Calculated properties

Q: What does DD-RSH-CAM give for Sn on Mg's site in MgAl2O4 spinel [Fd-3m]?
A: The nearest-neighbour distance d_NN of Sn (neighbour: O), charge +2 is 1.92 Å, the Sn displacement from the ideal lattice site, charge state +2 is 0.00 Å, the nearest-neighbour distance d_NN of Sn (neighbour: O), charge +1 is 2.03 Å, the Sn displacement from the ideal lattice site, charge state +1 is 0.00 Å, the nearest-neighbour distance d_NN of Sn (neighbour: O), charge 0 is 2.14 Å and the Sn displacement from the ideal lattice site, charge state 0 is 0.01 Å.